First-principles data

With PBEsol on HSE06 geometries, we obtain for an Al vacancy next to Be at the Al position in aluminum nitride (charge -1, spin 3/2, about Cs symmetry, nucleus: N with 3 Al at 1.87 Å, 3.44 Å from the atom with the most spin) (remark: a state with opposed spins is lower; the ground state is unsure) a ¹⁴N isotropic hyperfine coupling constant of 7.27 MHz, a ¹⁴N dipolar HFCC A_dip (A∥ = A_iso + 2A_dip) of 9.97 MHz, a ¹⁴N nuclear quadrupole coupling constant of 4.39 MHz and a ∫(ρ↑ − ρ↓) dV over the atom's Voronoi cell of 0.672 electrons.